Simulation summary

We ran DFT (PBEsol) on the (110) Ba3O2 surface (I41md, tetragonal) (film thickness 8.2 Å) and found that its theoretical electronic band gap is 0.00 eV.